At the transition-state theory on r²SCAN+rVV10 level, a single Rh adatom at a type-A step edge (square microfacet) of Ag(111) (remark: this method missed its lab check on barriers; the adatom is metastable, as it's lower once it enters or rearranges the surface) shows a rate constant k(25 °C) per path for terrace hops of 5.1e+10 s⁻¹.